V(CN2)F (Cmcm)
functional: r2SCAN + spin-orbit coupling
magnetocrystalline anisotropy K: 0.14 MJ/m³
magnetic anisotropy ΔE: 0.045 meV per magnetic atom

Fe2CrAl (Fm-3m)
functional: r2SCAN + spin-orbit coupling
magnetocrystalline anisotropy K: 0.39 MJ/m³
magnetic anisotropy ΔE: 0.039 meV per magnetic atom

La2Co2AlC (Immm)
functional: r2SCAN + spin-orbit coupling
magnetocrystalline anisotropy K: 0.14 MJ/m³
magnetic anisotropy ΔE: 0.049 meV per magnetic atom

Y2CoNiC (P4/mmm)
functional: r2SCAN + spin-orbit coupling
magnetocrystalline anisotropy K: -0.11 MJ/m³
magnetic anisotropy ΔE: -0.057 meV per magnetic atom